Computed values

When face-centered cubic Li (averaged over orientations, single crystal with fully diffuse surfaces) is calculated with RPBE + a Boltzmann size-effect model (remark: not checked against measurements), the resistivity of a 5 nm wide square wire at 295 K is 28.8 micro-ohm cm, the resistivity of a 10 nm wide square wire at 295 K is 18.8 micro-ohm cm, the resistivity of a 20 nm wide square wire at 295 K is 13.7 micro-ohm cm and the resistivity of a 50 nm wide square wire at 295 K is 10.8 micro-ohm cm.
When LiIrIn2 (space group Fm-3m) (averaged over orientations, single crystal with fully diffuse surfaces) is calculated with PBEsol + a Boltzmann size-effect model (remark: not checked against measurements; its bulk resistivity comes from a calculation that missed its lab check), the resistivity of a 5 nm wide square wire at 295 K is 27.5 micro-ohm cm, the resistivity of a 10 nm wide square wire at 295 K is 18.0 micro-ohm cm, the resistivity of a 20 nm wide square wire at 295 K is 13.3 micro-ohm cm and the resistivity of a 50 nm wide square wire at 295 K is 10.4 micro-ohm cm.
When CrB-type BW ((100) top surface, current in that plane and perpendicular to [001], single crystal with fully diffuse surfaces) is calculated with r²SCAN + a Boltzmann size-effect model (remark: not checked against measurements; its bulk resistivity comes from a calculation that missed its lab check), the resistivity of a 5 nm wide square wire at 295 K is 28.0 micro-ohm cm, the resistivity of a 10 nm wide square wire at 295 K is 19.8 micro-ohm cm and the resistivity of a 20 nm wide square wire at 295 K is 15.8 micro-ohm cm.
We ran r²SCAN + a Boltzmann size-effect model on CrB-type AlHf (space group Cmcm) ((100) top surface, current along [001], single crystal with fully diffuse surfaces) (remark: not checked against measurements; its bulk resistivity comes from a calculation that missed its lab check) and found that its resistivity of a 5 nm wide square wire at 295 K is 62.9 micro-ohm cm, its resistivity of a 10 nm wide square wire at 295 K is 50.3 micro-ohm cm and its resistivity of a 20 nm wide square wire at 295 K is 43.4 micro-ohm cm.
We ran r²SCAN + a Boltzmann size-effect model on Al2NiSc (space group Cmcm) (averaged over orientations, single crystal with fully diffuse surfaces) (remark: not checked against measurements; its bulk resistivity comes from a calculation that missed its lab check) and found that its resistivity of a 5 nm wide square wire at 295 K is 56.3 micro-ohm cm, its resistivity of a 10 nm wide square wire at 295 K is 37.4 micro-ohm cm, its resistivity of a 20 nm wide square wire at 295 K is 27.8 micro-ohm cm and its resistivity of a 50 nm wide square wire at 295 K is 22.3 micro-ohm cm.
We ran r²SCAN + a Boltzmann size-effect model on delta-Ni2Si ((111) top surface, current in that plane and perpendicular to [1-10], single crystal with fully diffuse surfaces) (remark: not checked against measurements; its bulk resistivity comes from a calculation that missed its lab check) and found that its resistivity of a 5 nm wide square wire at 295 K is 44.4 micro-ohm cm, its resistivity of a 10 nm wide square wire at 295 K is 31.9 micro-ohm cm and its resistivity of a 20 nm wide square wire at 295 K is 25.6 micro-ohm cm.
We ran RPBE + a Boltzmann size-effect model on LiPd intermetallic (space group P-6m2) (averaged over orientations, single crystal with fully diffuse surfaces) (remark: not checked against measurements; its bulk resistivity comes from a calculation that missed its lab check) and found that its resistivity of a 5 nm wide square wire at 295 K is 42.1 micro-ohm cm, its resistivity of a 10 nm wide square wire at 295 K is 23.5 micro-ohm cm, its resistivity of a 20 nm wide square wire at 295 K is 14.0 micro-ohm cm and its resistivity of a 50 nm wide square wire at 295 K is 8.23 micro-ohm cm.
When half-Heusler MgPdSb (averaged over orientations, single crystal with fully diffuse surfaces) is calculated with RPBE + a Boltzmann size-effect model (remark: not checked against measurements; its bulk resistivity comes from a calculation that missed its lab check), the resistivity of a 5 nm wide square wire at 295 K is 35.5 micro-ohm cm, the resistivity of a 10 nm wide square wire at 295 K is 23.7 micro-ohm cm, the resistivity of a 20 nm wide square wire at 295 K is 17.7 micro-ohm cm and the resistivity of a 50 nm wide square wire at 295 K is 14.3 micro-ohm cm.
When AgAuZn2 (space group Fm-3m) ((111) top surface, current in that plane and perpendicular to [10-1], single crystal with fully diffuse surfaces) is calculated with r²SCAN + a Boltzmann size-effect model (remark: not checked against measurements; its bulk resistivity comes from a calculation that missed its lab check), the resistivity of a 5 nm wide square wire at 295 K is 22.1 micro-ohm cm, the resistivity of a 10 nm wide square wire at 295 K is 14.3 micro-ohm cm and the resistivity of a 20 nm wide square wire at 295 K is 10.3 micro-ohm cm.
When Cu3Au-type InMg3 ((110) top surface, current in that plane and perpendicular to [001], single crystal with fully diffuse surfaces) is calculated with r²SCAN + a Boltzmann size-effect model (remark: not checked against measurements; its bulk resistivity comes from a calculation that missed its lab check), the resistivity of a 5 nm wide square wire at 295 K is 22.7 micro-ohm cm, the resistivity of a 10 nm wide square wire at 295 K is 14.8 micro-ohm cm and the resistivity of a 20 nm wide square wire at 295 K is 10.5 micro-ohm cm.
When scandium germanide (ScGe2) (space group Cmcm) ((111) top surface, current along [10-1], single crystal with fully diffuse surfaces) is calculated with r²SCAN + a Boltzmann size-effect model (remark: not checked against measurements; its bulk resistivity comes from a calculation that missed its lab check), the resistivity of a 5 nm wide square wire at 295 K is 32.0 micro-ohm cm, the resistivity of a 10 nm wide square wire at 295 K is 24.2 micro-ohm cm and the resistivity of a 20 nm wide square wire at 295 K is 20.2 micro-ohm cm.
When L12 Rh3Ta (space group Pm-3m) (averaged over orientations, single crystal with fully diffuse surfaces) is calculated with r²SCAN+SOC + a Boltzmann size-effect model (remark: not checked against measurements; its bulk resistivity comes from a calculation that missed its lab check), the resistivity of a 5 nm wide square wire at 295 K is 28.7 micro-ohm cm, the resistivity of a 10 nm wide square wire at 295 K is 18.8 micro-ohm cm, the resistivity of a 20 nm wide square wire at 295 K is 13.6 micro-ohm cm and the resistivity of a 50 nm wide square wire at 295 K is 10.5 micro-ohm cm.
When SrNi3Ge2 (space group P63/mmc) (averaged over orientations, single crystal with fully diffuse surfaces) is calculated with RPBE + a Boltzmann size-effect model (remark: not checked against measurements; its bulk resistivity comes from a calculation that missed its lab check), the resistivity of a 5 nm wide square wire at 295 K is 178 micro-ohm cm, the resistivity of a 10 nm wide square wire at 295 K is 121 micro-ohm cm, the resistivity of a 20 nm wide square wire at 295 K is 92.0 micro-ohm cm and the resistivity of a 50 nm wide square wire at 295 K is 75.2 micro-ohm cm.
We ran r²SCAN + a Boltzmann size-effect model on tantalum nitride (Ta2N) (space group P-3m1) ((0001) top surface, current in that plane and perpendicular to [11-20], single crystal with fully diffuse surfaces) (remark: not checked against measurements; its bulk resistivity comes from a calculation that missed its lab check) and found that its resistivity of a 5 nm wide square wire at 295 K is 46.5 micro-ohm cm, its resistivity of a 10 nm wide square wire at 295 K is 34.0 micro-ohm cm and its resistivity of a 20 nm wide square wire at 295 K is 27.8 micro-ohm cm.
We ran r²SCAN + a Boltzmann size-effect model on RhTe (space group P63/mmc) (averaged over orientations, single crystal with fully diffuse surfaces) (remark: not checked against measurements; its bulk resistivity comes from a calculation that missed its lab check) and found that its resistivity of a 5 nm wide square wire at 295 K is 46.9 micro-ohm cm, its resistivity of a 10 nm wide square wire at 295 K is 35.7 micro-ohm cm, its resistivity of a 20 nm wide square wire at 295 K is 30.2 micro-ohm cm and its resistivity of a 50 nm wide square wire at 295 K is 27.2 micro-ohm cm.
When tungsten silicide (W5Si3) (space group I4/mcm) ((110) top surface, current along [001], single crystal with fully diffuse surfaces) is calculated with r²SCAN + a Boltzmann size-effect model (remark: not checked against measurements; its bulk resistivity comes from a calculation that missed its lab check), the resistivity of a 5 nm wide square wire at 295 K is 84.5 micro-ohm cm, the resistivity of a 10 nm wide square wire at 295 K is 68.7 micro-ohm cm and the resistivity of a 20 nm wide square wire at 295 K is 61.1 micro-ohm cm.
We ran RPBE + a Boltzmann size-effect model on Nb (averaged over orientations, single crystal with fully diffuse surfaces) (remark: not checked against measurements; the phonons aren't converged) and found that its resistivity of a 5 nm wide square wire at 295 K is 25.5 micro-ohm cm, its resistivity of a 10 nm wide square wire at 295 K is 21.4 micro-ohm cm, its resistivity of a 20 nm wide square wire at 295 K is 19.4 micro-ohm cm and its resistivity of a 50 nm wide square wire at 295 K is 18.3 micro-ohm cm.
We ran r²SCAN + a Boltzmann size-effect model on CaZn2Al2 intermetallic (space group I4/mmm) ((100) top surface, current along [010], single crystal with fully diffuse surfaces) (remark: not checked against measurements; its bulk resistivity comes from a calculation that missed its lab check) and found that its resistivity of a 5 nm wide square wire at 295 K is 28.8 micro-ohm cm, its resistivity of a 10 nm wide square wire at 295 K is 18.2 micro-ohm cm and its resistivity of a 20 nm wide square wire at 295 K is 12.8 micro-ohm cm.
When Heusler CuRh2Sn ((111) top surface, current in that plane and perpendicular to [10-1], single crystal with fully diffuse surfaces) is calculated with r²SCAN + a Boltzmann size-effect model (remark: not checked against measurements; its bulk resistivity comes from a calculation that missed its lab check), the resistivity of a 5 nm wide square wire at 295 K is 28.9 micro-ohm cm, the resistivity of a 10 nm wide square wire at 295 K is 17.0 micro-ohm cm and the resistivity of a 20 nm wide square wire at 295 K is 10.9 micro-ohm cm.
When L12 Ir3Ti ((001) top surface, current in that plane and perpendicular to [100], single crystal with fully diffuse surfaces) is calculated with r²SCAN + a Boltzmann size-effect model (remark: not checked against measurements; its bulk resistivity comes from a calculation that missed its lab check), the resistivity of a 5 nm wide square wire at 295 K is 30.8 micro-ohm cm, the resistivity of a 10 nm wide square wire at 295 K is 21.7 micro-ohm cm and the resistivity of a 20 nm wide square wire at 295 K is 17.1 micro-ohm cm.
When B2 ReTi ((111) top surface, current in that plane and perpendicular to [10-1], single crystal with fully diffuse surfaces) is calculated with r²SCAN + a Boltzmann size-effect model (remark: not checked against measurements; its bulk resistivity comes from a calculation that missed its lab check), the resistivity of a 5 nm wide square wire at 295 K is 18.8 micro-ohm cm, the resistivity of a 10 nm wide square wire at 295 K is 12.7 micro-ohm cm and the resistivity of a 20 nm wide square wire at 295 K is 9.53 micro-ohm cm.
When Nb2SnC MAX phase (space group P63/mmc) (averaged over orientations, single crystal with fully diffuse surfaces) is calculated with r²SCAN + a Boltzmann size-effect model (remark: not checked against measurements; its bulk resistivity comes from a calculation that missed its lab check), the resistivity of a 5 nm wide square wire at 295 K is 44.8 micro-ohm cm, the resistivity of a 10 nm wide square wire at 295 K is 31.8 micro-ohm cm, the resistivity of a 20 nm wide square wire at 295 K is 25.3 micro-ohm cm and the resistivity of a 50 nm wide square wire at 295 K is 21.7 micro-ohm cm.
When CrB-type BV (space group Cmcm) (averaged over orientations, single crystal with fully diffuse surfaces) is calculated with PBEsol + a Boltzmann size-effect model (remark: not checked against measurements; its bulk resistivity comes from a calculation that missed its lab check), the resistivity of a 5 nm wide square wire at 295 K is 35.3 micro-ohm cm, the resistivity of a 10 nm wide square wire at 295 K is 22.2 micro-ohm cm, the resistivity of a 20 nm wide square wire at 295 K is 15.5 micro-ohm cm and the resistivity of a 50 nm wide square wire at 295 K is 11.5 micro-ohm cm.
When Cu3Au-type Ir3V ((001) top surface, current along [100], single crystal with fully diffuse surfaces) is calculated with r²SCAN + a Boltzmann size-effect model (remark: not checked against measurements; its bulk resistivity comes from a calculation that missed its lab check), the resistivity of a 5 nm wide square wire at 295 K is 33.7 micro-ohm cm, the resistivity of a 10 nm wide square wire at 295 K is 22.1 micro-ohm cm and the resistivity of a 20 nm wide square wire at 295 K is 16.3 micro-ohm cm.